Calculated properties

compound; case; theory; remark; out-of-plane internal field E_int in the film (positive if parallel to the polarization) [MV/cm]
a shorted capacitor of wurtzite Al0.75Sc0.25N (0001) between Ta-ended TaN(111) electrodes; 8 cation planes thick, ordered alloy with zigzag chains of the rarer cation, rock-salt TaN strained to fit the film, abrupt single-domain model; TASK on r²SCAN+rVV10 geometries; "not checked against measurements; an electrode reconstructed"; 1.7